Task: estimate the DFT (PBEsol) result for tetragonal NiPd4Fe4 (I4/mmm).
Answer: near-Fermi-level density of states (DOS, window half-width ≈ 0.2 eV) 0.972 states/eV per atom, spin polarization ratio near the Fermi energy -68.68 %, Hill shear modulus 52.76 GPa, VRH-averaged elastic modulus E 145.3 GPa, C11 267.7 GPa and C12 143.2 GPa

Task: estimate the DFT (r2SCAN) result for tetragonal CoCeGe3 (I4mm).
Answer: near-Fermi-level density of states (DOS, window half-width ≈ 0.2 eV) 0.975 states/eV per atom

Q: What does DFT (PBEsol) give for a (101) slab of Au3Zr2Mg (~12 Å thick ({301} of the parent tetragonal lattice))?
A: The near-Fermi-level density of states (DOS, window half-width ≈ 0.2 eV) is 0.839 states/eV per atom.

Task: estimate the HISS result for a tetragonal Ga2TiZr2(101) slab (P4/mbm) (11.6 Å thick film).
Answer: near-Fermi-level density of states (DOS, window half-width ≈ 0.2 eV) 0.350 states/eV per atom, spin polarization ratio near the Fermi energy 6.21 % and maximum atom-resolved spin moment 1.548 Bohr magnetons

Task: estimate the rev-vdW-DF2 result for the (010) surface of Ba2IrPdIn4 (Amm2) (9.0 Å film).
Answer: near-Fermi-level density of states (DOS, window half-width ≈ 0.2 eV) 0.544 states/eV per atom

Task: estimate the vdW-DF-C09 result for an atomically thin sheet of monoclinic SnVS2Se2 (P2/m) (2L) (remark: doubtful: the cells may differ in a second way, such as a distortion that only some of them made, so their differences needn't come from the stated change).
Answer: near-Fermi-level density of states (DOS, window half-width ≈ 0.2 eV) 0.517 states/eV per atom, spin polarization ratio near the Fermi energy 37.66 % and maximum atom-resolved spin moment 0.748 Bohr magnetons

Task: estimate the DFT (r2SCAN) result for tetragonal CoRu2Sc3 (P4/mmm).
Answer: near-Fermi-level density of states (DOS, window half-width ≈ 0.2 eV) 0.560 states/eV per atom

Q: What does DFT (r2SCAN) give for tetragonal NiMg5 (P4/mmm)?
A: The near-Fermi-level density of states (DOS, window half-width ≈ 0.2 eV) is 0.397 states/eV per atom.

Task: estimate the DFT (PBEsol) result for a (11-20) slab of ZnCuPt2Sc4 (film thickness ~9 Å, {110}-oriented with respect to the parent cubic axes).
Answer: near-Fermi-level density of states (DOS, window half-width ≈ 0.2 eV) 0.876 states/eV per atom

Q: What does DFT (r2SCAN) give for the (101) surface of ScPt5Zn4 (P4/mmm) (11.4 Å film)?
A: The near-Fermi-level density of states (DOS, window half-width ≈ 0.2 eV) is 0.286 states/eV per atom.

Task: estimate the DFT (LDA) result for orthorhombic Al2ZnBa2 (Immm).
Answer: near-Fermi-level density of states (DOS, window half-width ≈ 0.2 eV) 0.879 states/eV per atom

Q: What does N12 give for CuAu5Sn4 (I4)?
A: The near-Fermi-level density of states (DOS, window half-width ≈ 0.2 eV) is 0.421 states/eV per atom.

Q: What does r²SCAN+SOC give for the (10-10) surface of Sc3AsS2 (P-3m1) (6.4 Å film)?
A: The near-Fermi-level density of states (DOS, window half-width ≈ 0.2 eV) is 0.433 states/eV per atom.

Task: estimate the DFT (PBEsol) result for a monoclinic GaInZn(001) slab (C2/m) (17.9 Å thick film).
Answer: near-Fermi-level density of states (DOS, window half-width ≈ 0.2 eV) 0.381 states/eV per atom

Q: What does DFT (r2SCAN) give for the (001) surface of Au2Cu (I4/mmm) (21.9 Å film)?
A: The near-Fermi-level density of states (DOS, window half-width ≈ 0.2 eV) is 0.245 states/eV per atom.

Q: What does hybrid DFT (HSE06) give for a rhombohedral CrTa12(10-11) slab (R-3m) (4.6 Å thick film)?
A: The near-Fermi-level density of states (DOS, window half-width ≈ 0.2 eV) is 0.847 states/eV per atom.

Q: What does hybrid DFT (HSE06) give for the (110) surface of CoPt2Pd (P4/mmm) (5.7 Å film) (remark: doubtful: the run may have ended in a false, metastable or unconverged electronic or spin state)?
A: The near-Fermi-level density of states (DOS, window half-width ≈ 0.2 eV) is 0.293 states/eV per atom, the spin polarization ratio near the Fermi energy is -2.46 % and the maximum atom-resolved spin moment is 2.524 Bohr magnetons.

Q: What does r²SCAN+SOC give for an AlB2-type yttrium disilicide(10-11) slab (7.8 Å thick film) (remark: doubtful)?
A: The near-Fermi-level density of states (DOS, window half-width ≈ 0.2 eV) is 0.309 states/eV per atom.

Task: estimate the DFT (r2SCAN) result for orthorhombic Al5Cu (Pmmm).
Answer: near-Fermi-level density of states (DOS, window half-width ≈ 0.2 eV) 0.336 states/eV per atom

Task: estimate the DFT (PBEsol) result for a (001) slab of Ga6Ir4Y (film thickness ~9 Å, plane indexed on the ordered lattice, Cd replacing the outermost Ga atoms).
Answer: near-Fermi-level density of states (DOS, window half-width ≈ 0.2 eV) 0.647 states/eV per atom

Q: What does rVV10 give for a rhombohedral Pt3Te8(0001) slab (R-3) (10.8 Å thick film)?
A: The near-Fermi-level density of states (DOS, window half-width ≈ 0.2 eV) is 0.439 states/eV per atom.

Task: estimate the DFT (r2SCAN) result for IrNi5 (Amm2).
Answer: near-Fermi-level density of states (DOS, window half-width ≈ 0.2 eV) 1.313 states/eV per atom, spin polarization ratio near the Fermi energy -67.47 % and maximum atom-resolved spin moment 0.898 Bohr magnetons

Task: estimate the hybrid DFT (HSE06) result for a trigonal InBaGe(11-20) slab (P3m1) (9.1 Å thick film).
Answer: near-Fermi-level density of states (DOS, window half-width ≈ 0.2 eV) 0.408 states/eV per atom

Task: estimate the DFT (r2SCAN) result for an orthorhombic Pd4Pt5(010) slab (Immm) (12.4 Å thick film).
Answer: near-Fermi-level density of states (DOS, window half-width ≈ 0.2 eV) 1.951 states/eV per atom

Task: estimate the WC result for a rhombohedral InMg5(10-10) slab (R32) (9.5 Å thick film).
Answer: near-Fermi-level density of states (DOS, window half-width ≈ 0.2 eV) 0.423 states/eV per atom

Task: estimate the DFT (PBEsol) result for a hexagonal Sn2Al3CoZr3(10-10) slab (P-62m) (12.1 Å thick film).
Answer: near-Fermi-level density of states (DOS, window half-width ≈ 0.2 eV) 0.646 states/eV per atom and maximum atom-resolved spin moment 0.000 Bohr magnetons

Task: estimate the r²SCAN+D3(BJ)-ATM result for a tetragonal Al2Cu4Ag(100) slab (I4/mmm) (6.0 Å thick film) (remark: doubtful: the cells may differ in a second way, such as a distortion that only some of them made, so their differences needn't come from the stated change).
Answer: near-Fermi-level density of states (DOS, window half-width ≈ 0.2 eV) 0.292 states/eV per atom

Task: estimate the DFT (PBEsol) result for the (110) surface of Sr2Ir (Fm-3m) (7.6 Å film).
Answer: near-Fermi-level density of states (DOS, window half-width ≈ 0.2 eV) 0.876 states/eV per atom

Task: estimate the mBEEF result for tetragonal TiTe4 (P4/mcc).
Answer: near-Fermi-level density of states (DOS, window half-width ≈ 0.2 eV) 0.246 states/eV per atom

Q: What does HSE12s give for a tetragonal Al3Zr2(110) slab (P4/m) (18.7 Å thick film)?
A: The near-Fermi-level density of states (DOS, window half-width ≈ 0.2 eV) is 0.515 states/eV per atom.

Task: estimate the BLYP result for a tetragonal W2NbGe2Si4(110) slab (I4mm) (6.9 Å thick film).
Answer: near-Fermi-level density of states (DOS, window half-width ≈ 0.2 eV) 0.687 states/eV per atom

Task: estimate the OFR2 result for tetragonal AlZnPd2Sr (I-4m2).
Answer: near-Fermi-level density of states (DOS, window half-width ≈ 0.2 eV) 0.433 states/eV per atom